Calculated properties

## NaAgPbCdCl6 (No. 146)
r²SCAN+D3(BJ) results
remark: doubtful: it includes the strain energy of another functional's geometry
ΔEf: -1.38 eV/atom

## Ti4RhAg (No. 123)
r²SCAN+SOC results
ΔEf: -0.35 eV/atom